Computed values

* SrRh₂Sn₂ (space group P4/nmm): r2SCAN density of states within about 0.4 eV of the Fermi energy 0.548 states/eV per atom
* (101̄0)-oriented IrNi₅ surface (space group P6̄2m), thickness t = 15.0 Å: r2SCAN work function Φ 4.45 eV
* Ru3NiAl4 (space group I4/mmm), neutral Ru-on-Ni antisite, 32-atom cell, from the pure elements: r2SCAN formation enthalpy 0.28 eV
* (110)-oriented CaZnIn₄ surface (space group Cmcm), thickness t = 13.0 Å: r2SCAN (remark: doubtful) density of states within about 0.2 eV of the Fermi energy 0.368 states/eV per atom
* Au₄AgIn₃Bi₂ (space group P3m1), Mg_Bi (11-fold site), on 1 of 6 sublattice sites: PBEsol density of states within about 0.4 eV of the Fermi energy 0.371 states/eV per atom
* IrPd₃Al₄ (space group R3), Si_Al (next to 6 Al, 2 Ir and 5 Pd), on 1 of 16 sublattice sites: PET-OMat-S (machine-learned potential) ΔE_sub 0.41 eV
* (010)-oriented Ag₂MnCr₂S₆ surface (space group C2/m), thickness t = 10.2 Å: PBEsol electron affinity χ 4.78 eV
* FeAs₂O (space group Pmc2₁): SOGGA (remark: doubtful) calculated widest DOS gap near the Fermi level EF 0.280 eV